Simulation summary

| Crystal | Space group | System | Method | Substitutional energy [eV] |
|---|---|---|---|---|
| ZnBF5 | C2/c | Au substituting for Zn, 1 in 4 | HSE06 | 5.1 |
| Fr$_3$Cu$_3$As$_2$ (francium copper arsenide) | R$\bar{3}$m | tin incorporated on the arsenic sublattice, 1-in-8 replacement | r²SCAN | 1.7 |